First-principles data

Within DFT-LDA, polar orthorhombic HfO2 (space group 29) with cation-site In at 6.25% and compensating O vacancies on 1.56% of the O sublattice ((001) film with ε_xx = ε_yy = 0% in the film plane, one Hf30In2O63 SQS supercell, homogeneous reversal, former spacer layers carrying the polarization afterwards and former polar layers acting as spacers) (remark: not checked against measurements) is found to have a barrier height for polarization switching of 65.0 meV per formula unit, an energy of the polarization-reversed state with respect to the starting state, for a fixed dopant arrangement of 9.8 meV per formula unit and a P_s = ΔP/2 along the c axis of 53.0 μC/cm².

the reaction Al(CH3)3* → Al(CH3)2* + CH3* on Al-terminated NiAl(100) was studied in optB88-vdW//rev-vdW-DF2 (remark: the same calculation in rev-vdW-DF2 missed its lab check; it probably has a faster way to split; an earlier saddle may be higher; the top lies below the separated reactants or products), where its intrinsic activation energy of the surface step, from the adsorbed reactant equals -0.01 eV and its E_a,app (from the gas-phase reactant) equals -1.48 eV.

A Si atom (bonded to 1 H at 1.47 Å, 3 O at 1.71 to 1.75 Å and 1 N at 1.89 Å; bonded to the added H; 2.4 Å into the amorphous SiO2 from the interface at the Si face (0001) of 4H-SiC) at interstitial H (charge -1; 2.1 Å into the amorphous SiO2 from the interface at the Si face (0001) of 4H-SiC) in a stack of 4H-SiC substrate with its polar faces covered by nitrided SiO2 was studied in HSE (remark: one small model of the interface), where its net charge on Si from ground-state IAO population analysis equals 1.45 e.

atomic H adsorbed on Al-terminated γ-TiAl(110) precovered with 19.0 Ti per nm² (slab cell with a surface area of 1.37 nm²) was studied in rev-vdW-DF2 (remark: the surface itself rearranges; the layer rearranges into a lower form than its reference), where its shortest interfacial H–Ti bond, adsorbate H to surface Ti equals 1.97 Å.

An I-on-Sb substitution in GaSb was studied in r²SCAN+rVV10 with HSE06 band edges (remark: an unsure finite-size correction; not converged with the cell's size; spin-orbit coupling matters here, and is left out; a charge may not be stable), where its (2+/+) level relative to the valence band maximum equals 0.73 eV, its (2+/+) level's depth below the conduction band minimum equals 0.15 eV, its (+/0) level relative to the valence band maximum equals 0.74 eV and its (+/0) level's depth below the conduction band minimum equals 0.14 eV.

the aqueous cleavage of the Si-O bond of SiF3-OTi(OH)3 (a cluster model of a silicate of Ti) by HF2⁻ (3 further explicit waters, etchant at 1 mol/L, an alternative to the lowest path found, associative path) was studied in PBE0-D3(BJ)/SMD//B3LYP-D4 (remark: this method missed its lab check; the metal has fewer neighbors than in many solids, so may react far more easily than its film; the metal may hold too few waters; forms with a further bridge, which can be much lower, were left out), where its effective activation Gibbs energy at 25 °C (maximum rise above the lowest preceding minimum, reactants included) equals 61.8 kJ/mol.

Within rev-vdW-DF2, Co(CH2CHCH2) on the mixed cobalt/silicon-terminated CoSi2 (110) surface is found to have a total net Bader charge summed over the adsorbate atoms of -0.67 e, a ΔΦ (after minus before adsorption) at one adsorbate per 1.21 nm² of -0.48 eV and a highest-frequency harmonic mode of the adsorbate of 3095 1/cm.

Within r²SCAN-D4/SMD//B3LYP-D4, the aqueous cleavage of the Hf-O bond of Hf(OH)3-OZr(OH)3 (a cluster model of doped or mixed HfO2) by water (3 further explicit waters, in pure water, hydrolysis) (remark: this method missed its lab check; the metal has fewer neighbors than in many solids, so may react far more easily than its film; the metal may hold too few waters; ωB97M-V's barriers on metals are below measured ones; forms with a further bridge, which can be much lower, were left out) is found to have an effective activation Gibbs energy at 25 °C (maximum rise above the lowest preceding minimum, reactants included) of 47.0 kJ/mol and a log10 of the per-bond transition state theory rate in s⁻¹ at 25 °C in pure H2O of 4.6.

Within ωB97X-D3(BJ), the gas-phase ligand exchange ZrCl4 + Ga(CH3)3 → Zr(CH3)Cl3 + Ga(CH3)2Cl is found to have a distance between the newly bonded Zr and C atoms in the first product of 2.17 Å, a Zr-C Mayer BO (bond formed, product 1) of 1.09, a Hirshfeld charge q(Zr) in the first product of 0.66 e, a d(Ga–Cl) of the new bond in the second product of 2.17 Å, a second-product Mayer bond order for the newly created Ga–Cl bond of 1.04 and a q_Hirshfeld(Ga) in product 2 of 0.53 e.

Within HSE, the complex formed by a Ga-site vacancy and a Cd-on-Ga substitution in GaN (overall spin moment 3 μB when the defect charge is -1, 2 μB when it is -2) (remark: the spin is unsure; the pair isn't bound at some charges; such values missed their lab check) is found to have a ΔE_rel at q = -1, initial geometry q = -2 of 0.49 eV, an electron–phonon coupling strength (Huang–Rhys factor) in charge state -1, from the geometry of charge state -2 of 12, an effective phonon energy at charge -1, -1/-2 configuration coordinate of 34 meV, a ΔE_rel at q = -2, initial geometry q = -1 of 0.54 eV, an electron–phonon coupling strength (Huang–Rhys factor) in charge state -2, from the geometry of charge state -1 of 12 and an effective phonon energy at charge -2, -1/-2 configuration coordinate of 37 meV.

A surface O atom (bonded to 3 Al, and to Co of the adsorbate; 0.1 Å below the adsorbate-free surface's top heavy atom) beside the adsorbed product of the step CCTBA → CO* + C11H10Co2O5* (CCTBA dissociates at its Co-C bond) on bare α-Al2O3(0001) (coverage 0.73 per nm²) was studied in r²SCAN+rVV10 (remark: the product may have lower forms), where its O-Al bond length (min) equals 1.77 Å, its max. O-Al bond distance equals 1.96 Å and its substrate–adsorbate bond distance d(O–Co) equals 2.18 Å.

Within r²SCAN-D4/SMD//B3LYP-D4, the combined attack of H3PO4 and H3O⁺ on a Si(OSiH3)2F-OSiH3 cluster representing SiO2 with Si–O bond rupture in aqueous medium (3 extra explicit H2O, [preassociated etchant] = 1 M, associative mechanism) (remark: this method missed its lab check; the change with temperature is unreliable) is found to have a log₁₀(k_TST/s⁻¹) per bond (80 °C, [preassociated etchant] = 1 M) of 0.6 and a log₁₀(k_TST/s⁻¹) per bond (160 °C, [preassociated etchant] = 1 M) of 0.8.

Within HSE, the S-decorated V_O near the interface between Al2O3 and cation-terminated In0.5Ga0.5As(001) (0.1 Å into the In0.5Ga0.5As from interface 1, its upper cation-terminated (001) face against Al2O3) (remark: one site in one model; includes a wider rearrangement of the stack; not checked against measurements) is found to have a passivation reaction energy (negative if exothermic) exchanging atoms with orthorhombic S8 (Fermi level at mid-gap of In0.5Ga0.5As) of -0.60 eV and a passivation reaction energy (negative if exothermic) from H2S, releasing H2 (Fermi level at mid-gap of In0.5Ga0.5As) of -0.18 eV.

Within r²SCAN, a Na interstitial in bixbyite In2O3 (q = +1) is found to have an on-site IFC of Na (softest axis) of 8.6 eV/Å², an on-site force constant of Na along the intermediate principal axis of 9.2 eV/Å² and a maximum principal value of the onsite force-constant tensor Φ_ii of the sodium atom of 9.2 eV/Å².

Within GGA-PBEsol, the band of the torsion of CH3 bonded to C (mixed with the skeletal bend at N bonded to two C and Si; rock of CH3 bonded to C; one mode per cell) at the reacting site after the step O-SiMe3* + SiH2(NEt2)2 → O-SiH2(NEt2)* + SiMe3(NEt2) (earlier: SiMe3(NMe2) binds at O-H and loses NMe2 as HNMe2) on α-cristobalite SiO2(101) with 4.9 single silanols per nm² (1.6 nm² cell) (remark: not checked against measurements; the product may have lower forms; less sure, as it couples to atoms that were held; rough, from few k-points) is found to have an IR band intensity per simulation cell (sum over both field directions parallel to the surface) of 1.1 km/mol.

Nb,N-codoped polar orthorhombic ZrO2 (Pca2₁) with Nb on 6.25% of cation sites and N on 3.12% of anion sites (stress-free, one Zr30Nb2O62N2 SQS, homogeneous ferroelectric reversal along the tetragonal-mediated path) was studied in r²SCAN (remark: not checked against measurements), where its barrier height for polarization switching equals 35.0 meV per formula unit, its energy of the polarization-reversed state with respect to the starting state, for a fixed dopant arrangement equals -0.2 meV per formula unit and its P_s = ΔP/2 along the c axis equals 50.7 μC/cm².

the reaction Rh(C2H4)2(Cp)* → Rh(cyclo[CCHCHCHCH])(C2H4)2* + H* on Rh(211) precovered with 7.9 NH per nm² (slab cell with a surface area of 1.78 nm²) was studied in harmonic transition-state theory on RPBE//rev-vdW-DF2 (remark: may be too fast, as any rise to the separated fragments isn't counted; the reactant is unbound in this method, so this means little), where its log10 of the forward rate constant in s⁻¹ at 200 °C equals -2.2, its log10 of the forward rate constant in s⁻¹ at 300 °C equals 0.3 and its log10 of the forward rate constant in s⁻¹ at 400 °C equals 2.1.

a single Ni adatom at a B step (with a triangular microfacet) of Zn(0001) was studied in transition-state theory on r²SCAN+rVV10 (remark: this method missed its lab check on barriers; a lower site may have been missed; the adatom is metastable, as it's lower once it enters or rearranges the surface; the prefactor is assumed, and may be tenfold off; only a scale, as the barrier is under 3 kT), where its Γ_edge per path for hops along the step foot at 400 °C equals 9.7e+11 s⁻¹.

Within r²SCAN+rVV10, one Ne atom in Ta2O5 glass (at one cell's bottleneck, in a ring of 5 Ta and 5 O atoms, centred 1.79 Å from the nearest atom of the undisturbed glass, closest contact Ne to O 2.19 Å) (remark: a learned potential made the glass) is found to have a hopping distance for the barrier crossing of 6.2 Å, a maximum displacement of any glass atom between the initial and final states of the hop of 0.5 Å, a ΔE‡ for that one hop from the shallower to the deeper site (coarser settings) of 1.42 eV and a barrier height of that single hop above the lower of its two minima, at coarser numerical settings of 1.87 eV.

Within r²SCAN ΔSCF, the complex formed by a Si-on-B substitution and an As-on-B antisite in cubic BAs (F-43m) (charge -1, atom: As with 3 B at 2.04 to 2.06 Å and 1 As at 2.72 Å, bonded to the defect's own As) (remark: such values missed their lab check; one k-point can split like atoms by about 0.3 eV) is found to have an As 3d core-level shift (CLS) referenced to the ideal bulk crystal of -1.45 eV, an initial-state As 3d binding-energy shift with respect to the pristine crystal of -1.21 eV and a screening contribution to the As 3d binding-energy shift with respect to the pristine crystal of -0.24 eV.

An O atom (bonded to 1 In and 2 Ga; 3.99 Å from the defect) at an O vacancy (charge +2; the missing O was bonded to 1 In, 2 Ga and 1 Zn; nearest metals In at 1.9 Å, Ga at 2.2 Å, Zn at 2.2 Å, Ga at 2.3 Å and Zn at 2.9 Å) in amorphous oxide with a metal composition of In:Ga:Zn = 2:1:1 was studied in LAK on r²SCAN geometries (remark: such values missed their lab check; a learned potential made the glass), where its ¹⁷O QCC (C_Q) equals 6.55 MHz.

the reaction Pt(CH3)3(Cp)* → Pt(CH2)(CH3)2(Cp)* + H* on Si-terminated PtSi(011) (axes b < a < c) precovered with 5.7 I per nm² (slab cell with a surface area of 1.58 nm²) was studied in harmonic transition-state theory on RPBE//rev-vdW-DF2 (remark: the surface itself rearranges; may be too fast, as any rise to the separated fragments isn't counted; the reactant is unbound in this method, so this means little), where its log10 of the forward rate constant in s⁻¹ at 200 °C equals -20.9, its log10 of the forward rate constant in s⁻¹ at 300 °C equals -15.3 and its log10 of the forward rate constant in s⁻¹ at 400 °C equals -11.3.

Within HSE, an O vacancy with added NH near the interface of Al2SiO5 on GaN(0001) (depth 0.8 Å in a-Al2SiO5 from interface 1 with the Ga face (0001) of GaN) (remark: one site in one model) is found to have a net magnetic moment (spin only) in charge state +1 of 1 Bohr magnetons and a max. Hirshfeld spin per atom (N, q = +1) of 0.78 Bohr magnetons.

Cl substituting for Co at the coincidence interface of B20 CoSi(001) with TiN(001) (one solute per 0.77 nm² of interface, lattice-matched at 4:9 surface cells with a 0° twist, mismatch strain of -2.4% and -2.4% taken up by TiN) was studied in r²SCAN (remark: not checked against measurements; an idealized interface, with no sites tried inside the TiN; r2SCAN probably overstates its magnetism; the host has moments that may be an artifact; the interface was relaxed in a higher electronic state; the solute relaxes over 1 Å off that site), where its ΔE_seg for the lowest-energy segregation site, bulk CoSi substitutional reference (negative = attractive) equals -4.15 eV.

A Cl atom (bonded to 3 W of the surface; one of 3 alike) of reacted PCl3 (split into P (on W) and 3 × Cl (on W)) on bare (110)-oriented tungsten surface (areal coverage of 0.88 per square nanometer) was studied in r²SCAN+rVV10 (remark: other products may be lower), where its minimum adsorbate–substrate bond length d(Cl–W) equals 2.48 Å, its maximum Cl–W bond distance to the substrate equals 2.60 Å and its height relative to the topmost heavy atom of the surface before adsorption equals 1.9 Å.

Be on Si's site next to Mg on Si's site in 4H-SiC (P63mc) (on the hexagonal site of Si and the hexagonal site of Si, net spin 2 μB at charge 0 and 1 μB at charge -1, in a metastable form at charge -1) was studied in DD-r²SCAN (remark: the spin is unsure; such values missed their lab check), where its vertical transition energy for radiative electron capture, initial charge state 0 equals 2.32 eV, its vertical photoionisation energy for electron release from charge state -1 equals 2.97 eV, its photon energy of vertical emission on hole capture at charge -1, if radiative equals 0.53 eV and its vertical optical ionization energy, hole to the valence band, initial charge state 0 equals 1.19 eV.

Within RPBE//r²SCAN+rVV10, the removal of one surface atom as H2O(g) on hydroxylated m-ZrO2(001) (7.5 bridging OH/nm²) after adsorption of 1.9 HF/nm² (1.07 nm² slab cell) (remark: not checked against measurements; an upper bound) is found to have an energy cost of removal at the easiest site found, with any ligands abstracted from the surface of 0.37 eV.

An O atom (of a hydroxyl; neighbours Ga at 1.87 Å (which has 4 O), In at 2.19 Å (5 O); H at 0.999 Å; 1.0 Å from the defect) at interstitial H (charge +1; as a hydroxyl; nearest metals Ga at 2.4 Å, In at 2.6 Å, Ga at 2.7 Å, Ga at 2.9 Å and Ga at 3.0 Å) in amorphous In-Ga oxide (In:Ga = 1:5) was studied in r²SCAN with a full core hole (remark: such values missed their lab check; a learned potential made the glass), where its defect-induced shift of the same atom's O K-edge onset equals 1.20 eV and its O K-edge XANES centroid shift (same atom, with defect minus without) equals 0.77 eV.

the dissociation of adsorbed Ir(CH2CHCH2)3 to adsorbed Ir(CH2CHCH2)2 and CH2CHCH2 on the Ir(111) surface with CO preadsorbed at a coverage of 5.6 nm⁻² (slab cell with a surface area of 1.61 nm²) was studied in harmonic transition-state theory on RPBE//rev-vdW-DF2 (remark: the barrier may be too high, as the path starts above the reactants' lowest state; any barrier to entering the layer is left out; no saddle was found on the path; may be too fast, as any rise to the separated fragments isn't counted), where its common logarithm of the reaction probability per surface collision from the gas phase at 300 °C, layer blocking not included equals -18.1.

F in the Σ5 (001) twist grain boundary of FCC Cu (segregation site: most compressed Cu, boundary area per solute atom = 0.64 nm²) was studied in r²SCAN (remark: this method missed its lab check), where its E_seg vs. substitutional solute in bulk Cu (E_seg < 0: segregation favored) equals -0.07 eV.

Within ωB97M-V//r²SCAN+rVV10, the ligand transfer F* + B(CH3)3 → CH3* + BF(CH3)2, which hands CH3 to the added Al atom (originally bonded to 5 F) on α-AlF3(01-12) decorated with a single added AlF3 unit (1.92 nm² slab cell) (remark: r2SCAN+rVV10 missed its lab check on barriers; a higher saddle may lie on the way; the saddle covers only a later part of the step) is found to have an activation barrier relative to the adsorbed state of 1.36 eV, a TS energy relative to separated reactants of 0.67 eV and an effective activation energy E_a,eff (largest uphill climb from any state to a later one, desorption included) of 1.36 eV.

Within r²SCAN+rVV10//rev-vdW-DF2, the reaction SiH4* + Cl* → SiH3* + HCl* on Ru/Si-terminated CsCl-type RuSi(110) precovered with 7.2 Cl per nm² (slab cell with a surface area of 0.97 nm²) (remark: not checked against measurements; the surface itself rearranges; the layer rearranges into a higher form than its reference, and a lower one may exist; an adsorbed state may be short-lived) is found to have a reaction energy E_rxn, non-interacting separate adsorbates of 0.09 eV.